[scalar-relativistic CCSD(T)] neutral O atom interacting with a neutral Cu atom in vacuum, lowest electronic state found, relative to the separated-atom limit (remark: not checked against measurements): interaction energy (0.125 Å apart) = 11085.3 eV, interaction energy (0.15 Å apart) = 7988.3 eV, interaction energy (0.2 Å apart) = 4519.3 eV, interaction energy (0.25 Å apart) = 2808.8 eV, interaction energy (0.3 Å apart) = 1880.5 eV, interaction energy (0.35 Å apart) = 1311.3 eV
[transition-state theory on RPBE with r2SCAN+rVV10's prefactor] Mo monomer at an A step (square microfacet) on Ir(111) (remark: the same calculation in r2SCAN+rVV10 missed its lab check on barriers): rate per path of descending the step by a hop (25 °C) = 0.0033 s⁻¹, rate per path of descending the step by a hop (100 °C) = 3.6 s⁻¹, rate per path of descending the step by a hop (250 °C) = 11000 s⁻¹, rate per path of descending the step by a hop (400 °C) = 900000 s⁻¹